First-principles data

SrMoF6 (space group I4/m, No. 87) by DFT (r2SCAN) -> magnetization M 0.00 Bohr magnetons per atom
bismuth trioxide (space group R-3c, No. 167) by r²SCAN+D4 -> magnetization M 0.00 Bohr magnetons per atom
BaTc2As2 (space group I4/mmm, No. 139) by r²SCAN+rVV10 -> calculated E_gap 0.00 eV
Pd5PtCu2 (space group P4/nmm) by DFT (r2SCAN) -> ρ 12.48 g cm⁻³, DOS at the Fermi level 1.153 per eV per atom